Calculated properties

Hf1 S4 Sr2 (space group I4/mmm)
functional: PET-OMat-S (machine-learned potential)
single-crystal elastic constant C44: 22.18 GPa
Hill-averaged Poisson ratio: 0.296
longitudinal sound speed in the polycrystalline material: 4.757 km s⁻¹
polycrystalline transverse sound velocity: 2.559 km s⁻¹
ΘD (elastic): 286.9 K

GaSbNP (space group P3m1)
functional: HSE06
single-crystal elastic constant C44: 19.12 GPa
Hill-averaged Poisson ratio: 0.313
longitudinal sound speed in the polycrystalline material: 4.468 km s⁻¹
polycrystalline transverse sound velocity: 2.331 km s⁻¹
ΘD (elastic): 291.8 K

Co1 Ga3 La1 (space group I4mm)
functional: PET-OMat-S (machine-learned potential)
single-crystal elastic constant C44: 32.93 GPa
Hill-averaged Poisson ratio: 0.320
longitudinal sound speed in the polycrystalline material: 4.080 km s⁻¹
polycrystalline transverse sound velocity: 2.098 km s⁻¹
ΘD (elastic): 261.4 K

K3 Na1 Te2 (space group P4̄m2)
functional: SevenNet-0 (machine-learned potential)
single-crystal elastic constant C44: 2.98 GPa
Hill-averaged Poisson ratio: 0.367
longitudinal sound speed in the polycrystalline material: 2.792 km s⁻¹
polycrystalline transverse sound velocity: 1.282 km s⁻¹
ΘD (elastic): 122.3 K

Bi4Sb2Se3 (space group P-3m1)
functional: PET-MAD-S 1.6+D3(BJ) (machine-learned potential)
single-crystal elastic constant C44: 30.92 GPa
Hill-averaged Poisson ratio: 0.292

HgGa4Bi4Se (space group R3m)
functional: PBEsol
single-crystal elastic constant C44: 17.39 GPa
Hill-averaged Poisson ratio: 0.310
longitudinal sound speed in the polycrystalline material: 3.004 km s⁻¹
polycrystalline transverse sound velocity: 1.577 km s⁻¹
ΘD (elastic): 166.8 K

Ag2 Cl6 Ga1 Na1 (space group R3)
functional: PET-OMat-S (machine-learned potential)
single-crystal elastic constant C44: 6.86 GPa
Hill-averaged Poisson ratio: 0.375
longitudinal sound speed in the polycrystalline material: 3.263 km s⁻¹
polycrystalline transverse sound velocity: 1.461 km s⁻¹
ΘD (elastic): 170.4 K

B1 Ga4 In1 Sb6 (space group P3m1)
functional: PET-MAD-S 1.6+D3(BJ) (machine-learned potential)
single-crystal elastic constant C44: 26.64 GPa
Hill-averaged Poisson ratio: 0.263
calculated Vickers hardness (empirical relation): 4.585 GPa
longitudinal sound speed in the polycrystalline material: 4.067 km s⁻¹
polycrystalline transverse sound velocity: 2.306 km s⁻¹
ΘD (elastic): 252.9 K

Ag1 In1 Si1 Te4 (space group I4̄)
functional: PET-OMat-S (machine-learned potential)
single-crystal elastic constant C44: 16.94 GPa
Hill-averaged Poisson ratio: 0.259
longitudinal sound speed in the polycrystalline material: 2.835 km s⁻¹
polycrystalline transverse sound velocity: 1.616 km s⁻¹
ΘD (elastic): 166.2 K

Ge1 Pb1 S4 (space group I4̄)
functional: PET-MAD-S 1.6 (machine-learned potential)
single-crystal elastic constant C44: 16.49 GPa
Hill-averaged Poisson ratio: 0.270
longitudinal sound speed in the polycrystalline material: 2.723 km s⁻¹
polycrystalline transverse sound velocity: 1.529 km s⁻¹
ΘD (elastic): 167.4 K

CaAgSeCl (space group R-3m)
functional: MACE-MPA-0+D3(BJ) (machine-learned potential)
single-crystal elastic constant C44: 20.04 GPa
Hill-averaged Poisson ratio: 0.308

Al4 As3 Ga1 N2 (space group I4̄m2)
functional: PET-OMat-S (machine-learned potential)
single-crystal elastic constant C44: 72.07 GPa
Hill-averaged Poisson ratio: 0.266
calculated Vickers hardness (empirical relation): 7.913 GPa
longitudinal sound speed in the polycrystalline material: 6.308 km s⁻¹
polycrystalline transverse sound velocity: 3.563 km s⁻¹
ΘD (elastic): 456.1 K

Al4 Cd1 P4 S1 (space group R3m)
functional: MACE-MPA-0 (machine-learned potential)
single-crystal elastic constant C44: 27.72 GPa
Hill-averaged Poisson ratio: 0.322
longitudinal sound speed in the polycrystalline material: 6.738 km s⁻¹
polycrystalline transverse sound velocity: 3.451 km s⁻¹
ΘD (elastic): 413.1 K

Br1 P1 Sr2 (space group I4₁/amd)
functional: PET-OMAD-S (machine-learned potential)
single-crystal elastic constant C44: 15.25 GPa
highest Γ-point phonon frequency of the simulation cell: 247.2 cm-1
Hill-averaged Poisson ratio: 0.225
longitudinal sound speed in the polycrystalline material: 3.931 km s⁻¹
polycrystalline transverse sound velocity: 2.342 km s⁻¹
ΘD (elastic): 248.1 K

Ca2 Ge2 Ni1 Pt1 (space group P4̄m2)
functional: PET-OMat-S (machine-learned potential)
single-crystal elastic constant C44: 32.44 GPa
Hill-averaged Poisson ratio: 0.313
longitudinal sound speed in the polycrystalline material: 3.727 km s⁻¹
polycrystalline transverse sound velocity: 1.945 km s⁻¹
ΘD (elastic): 236.6 K

half-Heusler MgPtSn
functional: LDA
single-crystal elastic constant C44: 37.34 GPa
Hill-averaged Poisson ratio: 0.351
longitudinal sound speed in the polycrystalline material: 4.124 km s⁻¹
polycrystalline transverse sound velocity: 1.975 km s⁻¹
ΘD (elastic): 242.8 K

Cu1 Pd1 Sn1 Zn1 (space group I4̄m2)
functional: MACE-MPA-0 (machine-learned potential)
single-crystal elastic constant C44: 23.68 GPa
Hill-averaged Poisson ratio: 0.399
longitudinal sound speed in the polycrystalline material: 3.796 km s⁻¹
polycrystalline transverse sound velocity: 1.559 km s⁻¹
ΘD (elastic): 209.4 K

Sc3Pd2Pt (space group P4/mmm)
functional: MACE-MPA-0 (machine-learned potential)
single-crystal elastic constant C44: 45.82 GPa
Hill-averaged Poisson ratio: 0.351
longitudinal sound speed in the polycrystalline material: 4.364 km s⁻¹
polycrystalline transverse sound velocity: 2.093 km s⁻¹
ΘD (elastic): 266.9 K

Al4 In1 P2 Sb3 (space group R3m)
functional: PET-OMat-S (machine-learned potential)
single-crystal elastic constant C44: 24.98 GPa
Hill-averaged Poisson ratio: 0.278
calculated Vickers hardness (empirical relation): 4.160 GPa
longitudinal sound speed in the polycrystalline material: 4.763 km s⁻¹
polycrystalline transverse sound velocity: 2.640 km s⁻¹
ΘD (elastic): 290.8 K

Bi1 I6 In2 Rb1 (space group R3)
functional: r2SCAN
single-crystal elastic constant C44: 4.43 GPa

Ge1 S1 Se1 Sn1 (space group R3m)
functional: PBEsol
remark: doubtful: it relaxed to a cell whose proportions differ from the given one's by over 8%
single-crystal elastic constant C44: 40.37 GPa
Hill-averaged Poisson ratio: 0.244
longitudinal sound speed in the polycrystalline material: 4.043 km s⁻¹
polycrystalline transverse sound velocity: 2.352 km s⁻¹
ΘD (elastic): 274.2 K

As1 In6 P3 Sb2 (space group P3m1)
functional: SG4
single-crystal elastic constant C44: 21.03 GPa
Hill-averaged Poisson ratio: 0.312
calculated Vickers hardness (empirical relation): 3.554 GPa
longitudinal sound speed in the polycrystalline material: 4.027 km s⁻¹
polycrystalline transverse sound velocity: 2.105 km s⁻¹
ΘD (elastic): 229.1 K

LiSbSe2 (space group R-3m)
functional: PET-OMat-S+D3(BJ) (machine-learned potential)
single-crystal elastic constant C44: 27.85 GPa
Hill-averaged Poisson ratio: 0.259
longitudinal sound speed in the polycrystalline material: 3.876 km s⁻¹
polycrystalline transverse sound velocity: 2.210 km s⁻¹
ΘD (elastic): 260.6 K

Al2 In3 P4 Sb1 (space group R3m)
functional: PET-MAD-S 1.6 (machine-learned potential)
single-crystal elastic constant C44: 28.23 GPa
Hill-averaged Poisson ratio: 0.295
calculated Vickers hardness (empirical relation): 4.612 GPa
longitudinal sound speed in the polycrystalline material: 4.970 km s⁻¹
polycrystalline transverse sound velocity: 2.678 km s⁻¹
ΘD (elastic): 303.9 K

Bi4 Cd3 Zn1 Zr4 (space group I4mm)
functional: PET-OMat-S (machine-learned potential)
single-crystal elastic constant C44: 18.66 GPa
Hill-averaged Poisson ratio: 0.346
longitudinal sound speed in the polycrystalline material: 2.943 km s⁻¹
polycrystalline transverse sound velocity: 1.429 km s⁻¹
ΘD (elastic): 162.9 K

SrLi2Te2 (space group I4/mmm)
functional: PET-OMAD-S (machine-learned potential)
single-crystal elastic constant C44: 6.48 GPa
Hill-averaged Poisson ratio: 0.321
longitudinal sound speed in the polycrystalline material: 3.309 km s⁻¹
polycrystalline transverse sound velocity: 1.698 km s⁻¹
ΘD (elastic): 191.5 K

MgZn5S4Se2 (space group P3m1)
functional: PET-OMat-S (machine-learned potential)
single-crystal elastic constant C44: 22.67 GPa
Hill-averaged Poisson ratio: 0.303
longitudinal sound speed in the polycrystalline material: 4.926 km s⁻¹
polycrystalline transverse sound velocity: 2.619 km s⁻¹
ΘD (elastic): 311.9 K

ScAlSb2S6 (space group R3m)
functional: PET-OMAD-S+D3(BJ) (machine-learned potential)
remark: doubtful: the cell is unstable against strain in DFT
single-crystal elastic constant C44: 20.80 GPa
Hill-averaged Poisson ratio: 0.301

Bi4 Ge1 Mg2 Si1 (space group I4̄)
functional: PBEsol
single-crystal elastic constant C44: 17.24 GPa
Hill-averaged Poisson ratio: 0.349
longitudinal sound speed in the polycrystalline material: 2.975 km s⁻¹
polycrystalline transverse sound velocity: 1.433 km s⁻¹
ΘD (elastic): 148.9 K

Nb1 Ni2 Ta1 (space group P4/mmm)
functional: PET-OMat-S (machine-learned potential)
single-crystal elastic constant C44: 98.84 GPa
Hill-averaged Poisson ratio: 0.373

N2 Ta1 Ti2 W1 (space group P4mm)
functional: PET-MAD-S 1.6 (machine-learned potential)
single-crystal elastic constant C44: 105.2 GPa
Hill-averaged Poisson ratio: 0.312
longitudinal sound speed in the polycrystalline material: 5.211 km s⁻¹
polycrystalline transverse sound velocity: 2.724 km s⁻¹
ΘD (elastic): 393.7 K

C2 Ga1 Si1 V4 (space group P6̄m2)
functional: PET-OMat-S (machine-learned potential)
single-crystal elastic constant C44: 157.8 GPa
Hill-averaged Poisson ratio: 0.215
longitudinal sound speed in the polycrystalline material: 7.728 km s⁻¹
polycrystalline transverse sound velocity: 4.655 km s⁻¹
ΘD (elastic): 675.7 K